DFT results

* amorphous InGaZnO4 of low density (4.75 g/cm³), O atom (bonded to 2 Ga and 1 Zn; 3.48 Å from the defect) at interstitial H (charge +1; as a hydroxyl; nearest metals Ga at 2.3 Å, Ga at 2.6 Å, In at 2.7 Å, Ga at 2.9 Å and Ga at 3.1 Å): r2SCAN (remark: not checked against measurements; a learned potential made the glass; includes a lasting rearrangement of the glass; without the cell's charged background, about 0.2 eV higher per unit of positive charge; with the core hole its sign may differ) ΔEB(O 1s, initial state) with respect to the pristine-film O average 0.54 eV, O 1s binding energy shift in the initial-state approximation, relative to the same atom without the defect 0.31 eV